First-principles data

Q: What does r2SCAN+rVV10 give for one H2 molecule in amorphous SiO<sub>2</sub> structure of typical density obtained via bond-switching moves (at one cell's bottleneck, centred 2.53 Å from the nearest atom of the undisturbed glass, closest contact H to O 2.58 Å, at the transition state) (remark: the glass is a bond-switching model)?
A: The ω<sub>harm</sub> of the guest (highest mode, fixed host) is 4420 cm-1, the 2nd highest harmonic normal-mode frequency of the gas species with the glass network fixed is 520 cm-1, the 3rd highest guest harmonic frequency in the frozen-host approximation is 210 cm-1 and the 4th highest harmonic frequency from the guest-only partial Hessian is 190 cm-1.